{"compound": "Zr2Si3C3Sn2", "space_group": "P3m1", "system": "under 4 GPa pressure", "method": "DFT (PBEsol)", "volume [Å3/atom]": 15.7}